Computed values

gas-phase reaction Hf(NEtMe)4 → Hf(NEtMe)3 + NEtMe | ωB97M-V//PBE0-D3(BJ) (remark: not checked against measurements) | BDE at 298 K: 398.1 kJ mol⁻¹ | reaction Gibbs free energy at 298 K and 1 bar: 337 kJ mol⁻¹ | reaction Gibbs free energy at 500 K and 1 bar: 293 kJ mol⁻¹ | reaction Gibbs free energy at 700 K and 1 bar: 251 kJ mol⁻¹
single Ir adatom on a 2-ML pseudomorphic Pt film on Ir(111) | r2SCAN+rVV10 (remark: functionals disagree on its spin; the added element's arrangement is assumed) | nearest-neighbour distance to Pt at the preferred adsorption site: 2.50 Å | vertical adatom height in the most favourable adsorption site, referenced to the clean surface's outermost atom: 1.94 Å | net atomic charge from Bader analysis at the most stable site: 0.17 e | abs(m$_{s}$) of the adatom from Hirshfeld partitioning, lowest-energy adsorption site: 1.70 μ_B | relative energy of the hcp site with respect to the fcc site: 0.103 eV